DFT results

Task: estimate the r²SCAN result for Fr$_3$YbF$_6$ [#166].
Answer: Bader volume averaged over Fr sites 40.9 Å3, Bader volume averaged over Yb sites 12.1 Å3 and Bader volume averaged over F sites 17.7 Å3

Task: estimate the r²SCAN result for CuGaAl$_2$ [#63].
Answer: Fermi-level DOS projected onto Cu 3d orbitals (per eV per Cu atom) 0.097, Fermi-level DOS projected onto Ga 4s orbitals (per eV per Ga atom) 0.15, Fermi-level DOS projected onto Ga 4p orbitals (per eV per Ga atom) 0.32 and Fermi-level DOS projected onto Al 3p orbitals (per eV per Al atom) 0.25

Q: What does r2SCAN+rVV10 give for Cs$_4$Cu$_2$BiAs [#38]?
A: The shortest Cu–As distance is 2.30 Å, the shortest Cu–Bi distance is 2.60 Å and the shortest Cs–Cu distance is 3.60 Å.

Q: What does HSE06 give for BaSr(SO$_3$)$_2$ [#15]?
A: The computed min. direct gap is 5.99 eV and the computed band gap with SOC is 5.94 eV.

Task: estimate the r²SCAN result for FrInH$_4$ [#141].
Answer: average electron effective mass 0.59 mₑ

Task: estimate the r²SCAN result for NaSrScF6 [P-31c].
Answer: computed E$_g$ 7.9 eV

Task: estimate the r²SCAN result for Ti$_2$Zn$_3$ [#139].
Answer: formation energy -0.2 eV per atom

Q: What does r²SCAN give for Fe3NiPt12 [P4/mmm]?
A: The (ρλ)_max (worst transport axis) is 12.9 ×10⁻¹⁶ Ω m² and the degree of transport spin polarisation is 35 %.

Task: estimate the r²SCAN result for LaY$_2$Mg [#71].
Answer: electronic DOS at the Fermi energy 1.29 per eV per atom

Q: What does r²SCAN give for Ti3VSe6 [R-3]?
A: The number of electrons in occupied 3d states per Ti atom is 2.7, the occupied Ti 3d band center relative to the Fermi level is -2.81 eV, the number of electrons in occupied 3d states per V atom is 3.8, the occupied V 3d band center relative to the Fermi level is -1.73 eV, the number of electrons in occupied 4p states per Se atom is 4.6 and the occupied Se 4p band center relative to the Fermi level is -3.67 eV.

Task: estimate the r²SCAN result for DyIrGe2 [Immm].
Answer: average Bader charge of Dy 1.66 e, average Bader charge of Ir -1.38 e and average Bader charge of Ge -0.14 e

Q: What does r²SCAN give for Bi2WO6 [P42/mnm]?
A: The average Bader charge of Bi is 2.05 e, the average Bader charge of W is 3.13 e and the average Bader charge of O is -1.21 e.

Q: What does r2SCAN+U give for Cs$_2$Pu$_3$O$_6$ [#12]?
A: The mean atomic volume is 21 Å³ per atom.

Task: estimate the r2SCAN with spin–orbit coupling result for C12H10B2N2O2 [P21/c].
Answer: spin-splitting energy ΔE (VB) 0.00 meV, coefficient α of the SOC-induced valence-band spin splitting 0.00 eV Å, SOC-induced conduction-band spin splitting 0.00 meV and spin-splitting parameter α of the conduction band 0.00 eV Å

Task: estimate the r²SCAN result for ordered Mg$_{2.5}$Zn$_{0.5}$Ag$_2$ [#123].
Answer: mean atomic volume 18 Å³ per atom

Q: What does r2SCAN+rVV10 shifted to the HSE06 gap give for RaSrBiAt [#160]?
A: The computed E$_{onset}$ − E$_g$ is 0.08 eV, the photon energy hν at the 10 per micron onset of direct absorption is 1.88 eV, the linear absorption coefficient (direct transitions, 589 nm) is 15 per μm and the photovoltaic efficiency limit of a 0.5 μm film from direct optical transitions is 29.8 %.